Computed values

amorphous indium gallium zinc oxide with an atomic ratio of In:Ga:Zn = 2:1:1, random atom, non-defective by HSE06 ΔSCF on r²SCAN geometries (remark: not checked against measurements; a learned potential made the glass) -> Ga 2p core-level shift (CLS) averaged over 16 sites and referenced to the mean Ga binding energy in the defect-free film -0.07 eV, Ga 2p binding energy minus its mean over Ga atoms in the defect-free film, lowest of 16 sites -0.46 eV, ΔBE(Ga 2p) relative to the Ga mean in the defect-free film (max of 16 sites) 0.43 eV, dispersion (1 s.d.) of gallium 2p core-level shifts among 16 sites 0.25 eV, Ga 2p XPS binding-energy shift from the element's average in the defect-free film (mean over the 10 sites 4-fold coordinated by O) -0.08 eV
cubic diamond (carbon), substitutional Ru dopant, charge -1, spin 1/2, about C3v symmetry, nucleus: C with 4 C at 1.52 to 1.55 Å, 4.03 Å from the atom with the most spin, mean of 3 alike by r²SCAN on HSE06 geometries (remark: in a test radical the isotropic part was over 25% off the all-electron value) -> isotropic ¹³C hyperfine coupling constant 18.9 MHz, anisotropic ¹³C HFC A_aniso (A∥ = A_iso + 2A_aniso) 1.15 MHz
monoclinic zirconium oxide in #14, C substitutional on O complexed with a Hf substitutional on Zr, charge -1, spin 1/2, on the O site with 4 Zr at a mean 2.21 Å, about C1 symmetry, nucleus: Zr with 6 O at 2.05 to 2.31 Å and 1 C at 2.27 Å, 2.27 Å from the atom with the most spin by HSE06 (remark: this charge is never the stable one) -> f component of the site's PAW-sphere spin magnetisation 0.002 electrons
(0001) surface of β-Si3N4 bearing 6.0 NH2 and 6.0 NH per square nanometer, band of the antisymmetric Si-N stretch of NH bonded to two Si (one mode per cell) at the reacting site after the step N-H* + HfBr4 → N-HfBr3* + HBr, 1.5 nm² per periodic cell by rev-vdW-DF2 (remark: not checked against measurements; the product may have lower forms) -> IR intensity per cell from the dynamic dipole normal to the surface 4.9 km/mol
amorphous SiO2 surface with 4.1 OH groups per nm², band of the antisymmetric Si-O stretch of O bonded to two Si (mixed with the Si-O stretch of OH bonded to Si; bend of OH bonded to Si; the lower in wavenumber of 2 such; 2 modes per cell) at the reacting site after the step O-H* + O-Si(nPr)Cl2* → (O)2Si(nPr)Cl* + HCl (earlier: Si(nPr)Cl3 binds at O-H and loses Cl as HCl), 1.5 nm² per periodic cell by PBEsol (remark: one small patch, and a learned potential made the glass; the product may have lower forms) -> average length of the bonds undergoing the stretching vibration 1.665 Å
monoclinic gallia, Hf substitutional on Ga complexed with a N substitutional on O, defect charge 0, 4-fold O site (O–Ga 1.87–2.07 Å) and 6-fold Ga site (Ga–O 1.94–2.07 Å) by r²SCAN -> O Bader charge averaged over 2 atoms located 2.2 Å from the center of the defect -1.33 e, Bader charge on a single Ga atom at 2.3 Å from the defect centre 1.95 e, Bader charge on a single O atom at 2.4 Å from the defect centre -1.31 e, Bader charge on a single Ga atom at 2.4 Å from the defect centre 1.93 e, Bader charge on a single O atom at 2.5 Å from the defect centre -1.33 e, Bader charge on a single Ga atom at 2.6 Å from the defect centre 1.84 e
hexagonal gallium(III) nitride, Mn substitutional on Ga complexed with a P substitutional on N, charge +2, spin 1, about C3v symmetry, nucleus: Ga with 4 N at 1.92 to 2.04 Å, 3.25 Å from the atom with the most spin, mean of 6 alike by DD-PBE0 on HSE06 geometries (remark: the isotropic part lacks core polarization) -> ⁶⁹Ga isotropic hyperfine coupling 24.0 MHz, anisotropic part (A∥ − a_iso)/2 of the ⁶⁹Ga hyperfine interaction 1.14 MHz
elemental silicon-I, substitutional Au dopant complexed with a substitutional Se dopant, lowest formation energy configuration for each q by HSE06 -> (0/-) thermodynamic transition level above the valence band edge 0.98 eV, pressure coefficient of ε(0/-1) − EV -3 meV/GPa, pressure derivative of the (0/-1) level depth below the conduction-band minimum -15 meV/GPa